First-principles data

Within DFT (LDA), BaTiO3 crystallized in a perovskite lattice (-2% biaxial strain in the (110) film plane, Amm2 symmetry, axes of the pseudocubic cell with a ≤ b) (remark: not checked against measurements; the cell is polar, so this may be a frozen ferroelectric's response) is found to have an ionic polarization from formal charges of 15.6 μC/cm². the Ruddlesden-Popper phase Sr3Ti2O7 with 1 Zr substituted for Ti in a cell of 2 formula units (stress-free, space group C2, the ideal Ruddlesden-Popper cell's axes a ≤ b) was studied in r²SCAN+rVV10 (remark: not checked against measurements; the cell is polar, so this may be a frozen ferroelectric's response; includes local shifts around the defects), where its ionic polarization from formal charges equals 1.4 μC/cm². a superlattice built from repeated rutile TiO2/SiO2 (101) bilayers ((m, n) = (1, 1) cation planes, stress σ = 0, SG P21, ideal rutile basis) was studied in DFT (LDA) (remark: not checked against measurements; the cell is polar, so this may be a frozen ferroelectric's response; undoped rutile TiO2 comes out much too soft), where its ionic polarization from formal charges equals 14.7 μC/cm². perovskite SrTiO3 with 1 La for Sr and 1 Al for Ti in 8 formula units (one quasi-random cell, stress-free, space group P1, pseudocubic axes a ≤ b ≤ c) was studied in DFT (LDA) (remark: not checked against measurements; the cell is polar, so this may be a frozen ferroelectric's response; omits the quantum motion that keeps real SrTiO3 non-polar; includes local shifts around the defects), where its ionic polarization from formal charges equals 1.5 μC/cm². the Ruddlesden–Popper (RP) compound Ba3Ti2O7 ((001) film at +2% biaxial strain, space group Fmm2, the ideal Ruddlesden-Popper cell's axes a ≤ b) was studied in DFT-PBEsol (remark: not checked against measurements; the cell is polar, so this may be a frozen ferroelectric's response), where its ionic polarization from formal charges equals 21.2 μC/cm². perovskite SrTiO3 with 1 Zr for Ti in 4 formula units ((001) film at 0% biaxial strain, space group P1, pseudocubic axes a ≤ b) was studied in r²SCAN+rVV10 (remark: not checked against measurements; for one orientation of the dopants; the cell is polar, so this may be a frozen ferroelectric's response; omits the quantum motion that keeps real SrTiO3 non-polar; includes local shifts around the defects), where its ionic polarization from formal charges equals 13.9 μC/cm². Within DFT (LDA), a (001) superlattice of rutile TiO2 and ZrO2 (3 and 3 cation planes in turn, stress-free, space group Amm2, the ideal rutile cell's axes a ≤ b) (remark: not checked against measurements; the cell is polar, so this may be a frozen ferroelectric's response; undoped rutile TiO2 comes out much too soft) is found to have an ionic polarization from formal charges of 5.2 μC/cm². Within r²SCAN+rVV10, Ti-site-substituted SrTiO3 in the perovskite structure (1 Hf per 4 f.u.) ((111) epilayer, in-plane strain ε∥ = +2%, space group P1, pseudocubic a ≤ b ≤ c) (remark: not checked against measurements; for one orientation of the dopants; the cell is polar, so this may be a frozen ferroelectric's response; omits the quantum motion that keeps real SrTiO3 non-polar; includes local shifts around the defects) is found to have an ionic polarization from formal charges of 15.4 μC/cm².